At the r²SCAN level, MgS (space group F-43m) shows a K0 of 60 GPa. Experiment gives MgS (Fm-3m) a bulk modulus of 78.9 GPa.
According to MACE-MPA-0 (machine-learned potential), BaCo₂B₂ (space group I4/mmm) has a K0 of 77 GPa.
At the PET-OMat-S (machine-learned potential) level, Mg₃DyY₂ZnSi₂ (space group Amm2) shows a K0 of 68 GPa.
According to r²SCAN, PdZn₅ (space group Amm2) has a K0 of 118 GPa.
At the SevenNet-l3i5 (machine-learned potential) level, ordered Ba₀.₅Ca₁.₅Ag₂SeTeF₂ (space group I4mm) shows a K0 of 49 GPa.
At the MACE-MPA-0 (machine-learned potential) level, GaBiO₄ (space group Cmmm) shows a K0 of 150 GPa.
According to GGA-PBEsol, Sr₃PdCu (space group P2₁/m) has a K0 of 25 GPa.
According to PET-OMat-S (machine-learned potential), HfZr₅AlAs₂ (space group Amm2) has a K0 of 115 GPa.
At the GGA-PBEsol level, Fr₂AsOF₅ (space group I4mm) shows a K0 of 17 GPa.
At the PET-OMat-S (machine-learned potential) level, ordered SnSi₂.₅Ge₀.₅C₃ (space group Cm) shows a K0 of 152 GPa.
At the GGA-PBEsol level, ordered In₀.₄Al₀.₆P₀.₄As₀.₆ (space group Imm2) shows a K0 of 70 GPa.
At the EAM (force field) level, Co₂NiPt₇Pd₂ (space group I4mm) shows a K0 of 254 GPa.
At the SevenNet-l3i5 (machine-learned potential) level, NaSrBO₃ (space group C2/m) shows a K0 of 72 GPa.
At the Stillinger-Weber (force field) level, ordered HgS₀.₇₅Se₀.₂₅ (space group Pmn2₁) shows a K0 of 64 GPa.
At the PET-OMAD-S (machine-learned potential) level, SnPb₂P₂Se₆ (space group P3) shows a K0 of 37 GPa.
According to GGA-PBEsol, Na₂ScSbSe₂S₂ (space group P2/m) has a K0 of 46 GPa.
At the SevenNet-0 (machine-learned potential) level, LaSbO4 (space group I41/a) shows a K0 of 113 GPa.
According to r²SCAN, Fe₅Ni (space group P-1) has a K0 of 185 GPa.
At the GGA-PBEsol level, Ca₃W₂N₆ (space group I4/mmm) shows a K0 of 150 GPa.
At the MACE-MPA-0 (machine-learned potential) level, MnPt₇Ge₂ (space group I4/mmm) shows a K0 of 184 GPa.
At the MACE-MPA-0 (machine-learned potential) level, Pd3Au3InSb (space group Pm) shows a K0 of 111 GPa.
At the GGA-PBEsol level, Ta3NbC (space group C2/m) shows a K0 of 223 GPa.
At the GGA-PBEsol level, Ba₂SrS₃ (space group P-3m1) shows a K0 of 48 GPa.
At the PET-OMat-S (machine-learned potential) level, FeCo₃Pd₃ (space group Imm2) shows a K0 of 158 GPa.